Calculated properties

## BaScO(AsO4) in C2/c
HSE06 results
calculated VBM–CBM gap: 4.79 eV